First-principles data

the sodium osmium fluoride NaOsF6 [R-3] was studied in hybrid DFT (HSE06), where its net moment equals 0.4 μB per atom.